Computed values

Within r2SCAN meta-GGA, AuNi<sub>8</sub>Zr<sub>3</sub> [#156] is found to have a plasma frequency of 2.12 eV, a √⟨v_F²⟩ of 1.76 ×10⁵ m/s, a ρ<sub>0λ</sub> product of 21.2 ×10⁻¹⁶ Ω m², a smallest principal plasma frequency of 2.02 eV, an ω<sub>p</sub>,max of 2.32 eV and a product of resistivity and electron mean free path along the most favourable axis of 16.2 ×10⁻¹⁶ Ω m². Within r2SCAN meta-GGA, PtRuNiTi [#47] is found to have a NN Ni–Pt separation of 2.62 angstrom and a NN Ti–Ru separation of 2.62 angstrom. Within r2SCAN+U, Fe4(PO4)3 [Cc] is found to have a Pugh's ductility index (B/G) of 2.71, a longitudinal wave velocity of 6.98 km s⁻¹, a transverse speed of sound of 3.47 km s⁻¹, a Debye-averaged speed of sound of 3.90 km s⁻¹, a Debye temperature of 509 K and a minimum lattice thermal conductivity κ<sub>min</sub> of 1.5 W/m-K. Within HSE06 hybrid DFT, SnZnSr<sub>2</sub>O<sub>5</sub> [#36] is found to have a calculated band gap of 3.46 eV. RhMgCa<sub>2</sub>Sr [#123] was studied in r2SCAN meta-GGA, where its formation energy from the elements equals -0.19 eV atom⁻¹. AlCrPt<sub>2</sub> [#123] was studied in r2SCAN meta-GGA, where its ρ × λ (worst axis) equals 55.7 ×10⁻¹⁶ Ω m². Au<sub>5</sub>Mg<sub>4</sub>Sr [#123] was studied in r2SCAN meta-GGA, where its mean Bader atomic volume of strontium equals 18.2 Å³, its mean Bader atomic volume of magnesium equals 5.8 Å³ and its mean Bader atomic volume of gold equals 30.2 Å³. La2Ru5B4 [Fmmm] was studied in r2SCAN meta-GGA, where its average partial charge on lanthanum by Bader partitioning equals 1.52 e, its average partial charge on ruthenium by Bader partitioning equals -0.35 e and its average partial charge on boron by Bader partitioning equals -0.33 e. Within r2SCAN shifted to the HSE06 gap + SOC, Ca2BiTaO6 [R-3] is found to have an index of refraction at 589 nm for light polarized perpendicular to the c-axis of 2.34 and a refractive index along the c axis at 589 nm of 2.31. AuLa<sub>4</sub>TeSe<sub>2</sub> [#10] was studied in r2SCAN+rVV10, where its occupation n_5s per Te atom equals 1.5, its occupied Te 5s band center relative to the Fermi level equals -11.96 eV, its occupation n_5p per Te atom equals 4.3, its occupied Te 5p band center relative to the Fermi level equals -3.68 eV, its occupation n_4p per Se atom equals 4.5 and its occupied Se 4p band center relative to the Fermi level equals -4.19 eV. Within r2SCAN meta-GGA, Pd<sub>2</sub>NpNaP<sub>2</sub> [#164] is found to have a total DOS at the Fermi energy calculated with SOC of 0.44 per eV per atom. Within r2SCAN+U, Fe4O5F3 [P-1] is found to have an energy above the convex hull of 83 meV/atom and a theoretical density of 4.66 g/cc.